Calculated properties

HSE gives a Sb substitutional on Se (site 1 of 3) in Cd4Se3Te [#7] (1 out of 12) a calculated widest DOS gap near the Fermi level E_F of 0.684 eV, a calculated energy separation between the highest filled and lowest empty states of 0.000 eV and a maximum local spin moment of 0.270 Bohr magnetons.
LDA predicts that the (110) facet of SrH4N2 [#141] (thickness t = 9.6 Å) has a CBM depth below vacuum of 1.94 eV.